Computed values

HSE06 hybrid DFT predicts that Nb on Ga's site in zinc-blende GaAs (F-43m) has a shortest Nb–As separation, defect charge +1 of 2.51 Å, a Nb off-site displacement, q = +1 of 0.12 Å, a shortest Nb–As separation, defect charge 0 of 2.52 Å and a Nb off-site displacement, q = 0 of 0.08 Å.